First-principles data

Within RPBE, Pd2AgAu(10-17) (R3m) is found to have a γ_surf of 0.86 J m-2.
The (211) surface of PtBiSb (P213) was studied in RPBE, where its γ_surf equals 0.60 J m-2.
Within r2SCAN, SrLa2O4(311) (Fd-3m) (remark: perhaps lowered by a distortion) is found to have a γ_surf of 0.91 J m-2.
Within r2SCAN, the (321) surface of RuCu2Zn5 (I4/mmm) is found to have a γ_surf of 1.36 J m-2.
Ho3Ni6Ga2(310) (Im-3m) (nonmagnetic calculation) was studied in r2SCAN, where its γ_surf equals 1.73 J m-2.
Within r2SCAN+rVV10, Zr4TaN4(310) (I4/m) is found to have a γ_surf of 2.00 J m-2.
Bi4MgTe7(10-13) (P-3m1) was studied in r2SCAN+rVV10, where its γ_surf equals 0.45 J m-2.
HgCd2O3(10-11) (R-3m) was studied in r2SCAN, where its γ_surf equals 0.74 J m-2.
The (110) surface of Zn2InBi5 (Cm) was studied in RPBE, where its γ_surf equals 0.17 J m-2.
NbS(10-11) (P-6m2) was studied in PBEsol, where its γ_surf equals 1.29 J m-2.
Within r2SCAN, the (10-10) surface of Ag2GaAlO4 (P-3m1) is found to have a γ_surf of 0.90 J m-2.
Sr8Ga8O19(100) (Cm) was studied in r2SCAN, where its γ_surf equals 1.15 J m-2.